Simulation summary

With r2SCAN+rVV10, we obtain for cesium silver zirconium telluride (Cs2Ag2ZrTe4) (C222, orthorhombic) an electron effective mass along the a axis of 0.46 mₑ, a c-axis electron effective mass of 0.67 mₑ and a me* along b of 0.89 mₑ. Calculations on C22H28N6O8Zn (P-1, triclinic) with r2SCAN+rVV10 yield an electron effective mass along the a axis of 1.4 mₑ. With r2SCAN+U, we obtain for tetragonal spinel TiMn2O4 an ab-plane effective electron mass of 6.3 mₑ and a c-axis electron effective mass of 2.2 mₑ. With r2SCAN+U, we obtain for thorium vanadium oxide (ThV2O6) (C2/m, monoclinic) an electron effective mass me* at 15° to [101] of 3.5 mₑ, a me* along b of 6.3 mₑ and an electron effective mass me* at 15° to [10−1] of 7.7 mₑ.